| Formula | Symmetry | Functional | Average volume per atom [Å³ per atom] |
|---|---|---|---|
| tetragonal SrZn3Ga | No. 107 | r²SCAN | 20 |